As measured, Se (P3121) has a C44 of 14.9 GPa (hexagonal, single crystal, 300 K), a Poisson's ratio of 0.27 (from measured elastic constants, ultrasonic), a longitudinal speed of sound of 3350 m/s (293 K) and a Debye temperature of 152 K (calorimetric, low-temperature limit). As measured, Se (amorphous) has a transverse speed of sound of 0.96 km/s (290 K). PET-MAD-S 1.6 (machine-learned potential) predicts that trigonal Se in P3121 has an elastic stiffness constant C44 of 7.29 GPa, a Poisson's ratio νH in the Hill approximation of 0.250, an isotropic aggregate VP of 1.822 km/s, a polycrystalline shear wave velocity of 1.052 km/s and a ΘD (elastic) of 110.4 K.